Simulation summary

We ran r2SCAN+rVV10//rev-vdW-DF2 on the elementary step CH₃CH* → CH₂CH* + H* on the Si-terminated (011) surface of IrSi (axes b < a < c) (remark: the same calculation in rev-vdW-DF2 missed its lab check) and found that its ETS − EIS, with the adsorbed reactant as initial state is 1.19 eV. We ran r2SCAN+rVV10 on a free-standing (01-11) film of 6 cation layers cut from hexagonal (P-3m1) La2O3 (indexed with a = 3.9 Å, b = 3.9 Å, c = 6.1 Å, (2×1) slab, each surface with 1 adsorbed H₂O per 55 Å²) (remark: not checked against measurements; sensitive to the arrangement of H; the k-mesh can miss a band edge) and found that its bulk-referenced electron affinity (average of the two surfaces) is 1.09 eV. We ran optB88-vdW//rev-vdW-DF2 on the elementary step AlH(CH₃)₂Br* + TiBr₃* → Ti(CH₃)Br₃* + AlH(CH₃)Br* on Al-terminated Al₃Ti(110) (remark: this method puts whole depositions too far uphill; the program warned about an electronic state) and found that its reaction energy with each species adsorbed separately is -0.33 eV. We ran r2SCAN+rVV10 on one HF molecule in organosilicate glass (SiCOH) with CH3/Si = 2/3 (Si₂₇C₁₈O₄₅H₅₄ model) (at the migration bottleneck of one glass model, centred 2.43 Å from the nearest atom before gas insertion, tightest contact 2.20 Å from guest H to host H) (remark: the glass is a bond-switching model; a lower path may be missing) and found that its distance covered in the barrier-crossing hop is 2.0 Å, its greatest start-to-end displacement of an atom of the glass matrix in the activated hop is 0.5 Å, its hopping barrier for that one jump from its shallower minimum, using coarser settings is 0.05 eV and its diffusion barrier of that individual hop from its more stable site, with coarser settings is 0.10 eV. We ran PBEsol with a finer k-mesh on r2SCAN+rVV10 geometries on a short-circuited Ir(110)/wurtzite AlN(0001)/Ir(110) capacitor (8 cation layers thick, fcc Ir strained to match the film, abrupt interfaces, single domain) (remark: the same calculation in r2SCAN+rVV10 missed its lab check; includes any change in the interface's bonding) and found that its change in electron barrier height on polarisation reversal (pointing away from the electrode minus towards it) is 0.48 eV. When the reaction O-H* + B2H6 → O-B2H5* + H2 (first ligand exchange) on hydroxylated (0001) surface of α-Al₂O₃ with a bridging OH density of 15.3 nm⁻² (cell cross-section 1.37 nm² parallel to the surface) is calculated with r2SCAN+rVV10 (remark: not checked against measurements), the E_ads before reaction (negative = bound) is -0.41 eV and the best-site reaction energy including product desorption, from separated reactants to separated products (best of the sites found) is -0.95 eV. When the Ruᵢ defect in GaAl₇N₈ [Cm, no. 8] (ordered alloy, under the most favorable growth conditions for the defect, Δμ_Ru = -0.79 eV relative to the elemental phase) is calculated with r2SCAN with HSE06 band edges (remark: a lower state may be missing; not checked against measurements), the formation energy at the VBM for charge state +1 is 6.56 eV, the formation energy at the VBM for charge state 0 is 10.08 eV, the formation energy at the VBM for charge state -1 is 14.10 eV, the formation energy at the VBM for charge state -2 is 18.89 eV and the formation energy at the VBM for charge state -3 is 24.48 eV. We ran r2SCAN+rVV10 on the reaction H2O(g) → O(surface) + H2(g) on initially bare Ge(100), with buckled dimers (p(2×2)), after adsorbing 9.4 O per nm² (1.28 nm² cell) (remark: this method missed its lab check on metals; a rebuilt layer, which a real surface needn't reach) and found that its mean energy change of the reaction on going from zero to this coverage is -0.33 eV. We ran optB88-vdW//PBE0-D3(BJ) on the gas-phase reaction Cu(dmap)2 → CuH(dmap) + CH3N(CH3)CH2C(CH3)O (dmap: 1-dimethylamino-2-propoxide) (remark: the same calculation in ωB97M-V missed its lab check on main-group barriers; the saddle lies below the separated products) and found that its activation enthalpy ΔH‡ at 298 K, one step is 123.7 kJ/mol. When an O atom (bonded to 2 In and 1 Ga at 1.82 to 2.18 Å) in amorphous In-Ga mixed oxide with a molar In-to-Ga ratio of 3:1 (undefected host, quenched structure no. 1) is calculated with LAK on r2SCAN geometries (remark: such values missed their lab check; a learned potential made the glass), the ¹⁷O NMR quadrupolar coupling parameter C_Q is 4.22 MHz. We ran PBEsol on r2SCAN geometries on the coherent twin boundary on (111) in Pt [Fm-3m] (under 3% tensile strain along the plane's normal, counting the work against that constant stress) (remark: not checked against measurements) and found that its fault energy per unit area is 120 mJ/m². We ran one-shot HSE06 on r2SCAN+rVV10 orbitals and geometries on a free-standing (101) film of 3 cation layers cut from tetragonal (P42/nmc) HfO2 (indexed on a 3.6 × 3.6 × 5.2 Å cell, with 4 H2O taken up on each face per 45 Å² cell) (remark: not checked against measurements; it may have no barrier to the lower form; sensitive to the arrangement of H; only metastable; the k-mesh can miss a band edge) and found that its mean IE of the two faces is 6.55 eV, its electron affinity χ (two-surface average) is 0.98 eV and its calculated band gap (counting any surface states) is 5.6 eV.